{"compound": "CoNiO₄", "system": "free-standing 2D crystal", "method": "WC", "net magnetization [μB per atom]": 0.16}